* Ag impurity at the Σ9 (221)[1-10] symmetric tilt grain boundary in face-centered cubic Rh, lowest-energy site, one solute atom per 0.87 nm²: r²SCAN shortest Ag-Rh distance from the solute 2.68 Å, Bader charge of the Ag solute 0.05 e, Voronoi volume of the Ag solute 15.4 Å³